Crystal & Symmetry & Case & Method & ¹⁴N isotropic hyperfine coupling constant [MHz] & b(¹⁴N) in A∥ = a + 2b [MHz] & e²Qq/h (¹⁴N) [MHz] & Voronoi spin population of the atom [electrons] \\
\hline
wurtzite AlN & P63mc & Cl on N's site, charge +1, spin 1/2, about Cs symmetry, nucleus: N with 4 Al at 1.85 to 1.90 Å, 3.21 Å from the atom with the most spin & DD-PBE0 on HSE06 geometries & 30.8 & 2.33 & -0.25 & 0.062 \\